Simulation summary

Crystal  System  Theory  Remark  Result
thermal ALD of Ti5Si3 on Si/Ti-terminated Ti5Si3(0001) from TiCpCl3, then SiHCl3, then H2  doses: 10 Pa for 2 s then 100 Pa for 10 s then 100 Pa for 10 s, with 5 s purges  a mean-field microkinetic model on rev-vdW-DF2 (worse than guessing on published processes)  this model missed its lab check; the model has no sink for the precursor's carbon, so any that stays limits growth; some by-products' volatility is assumed; etching, with solid TiC favoured; that may be false, as this functional puts deposition too far uphill; the amount may depend on the film's assumed reach  net Si growth per cycle (300 °C) -3.7 atoms/nm²; net Ti growth per cycle (300 °C) -6.1 atoms/nm²
three-step thermal ALD cycle (Ti(C₆H₆)₂ / SiH₄ / H₂) depositing TiSi₂ on Si-terminated C49-TiSi₂(021) with axes a < c < b  doses: 10 Pa for 2 s then 100 Pa for 10 s then 100 Pa for 10 s, with 5 s purges  a mean-field microkinetic model on rev-vdW-DF2 (worse than guessing on published processes)  this model missed its lab check; growth from the precursor alone may be false; the model has no sink for the precursor's carbon, so any that stays limits growth; no growth of TiSi2, with solid SiC favoured; that may be false, as this functional puts deposition too far uphill  net Si growth per cycle (400 °C) 0.25 atoms/nm²; net Ti growth per cycle (400 °C) 0.13 atoms/nm²
ZrCl₄/SiH₄/H₂ thermal ALD of ZrSi₂ on the Si-terminated ZrSi₂(021) surface (axes c < a < b)  doses: 10 Pa for 2 s then 100 Pa for 10 s then 100 Pa for 10 s, with 5 s purges  a mean-field microkinetic model on rev-vdW-DF2 (worse than guessing on published processes)  this model missed its lab check; some by-products' volatility is assumed; self-limited growth  net Si growth per cycle (400 °C) 0.48 atoms/nm²; net Zr growth per cycle (400 °C) 0.24 atoms/nm²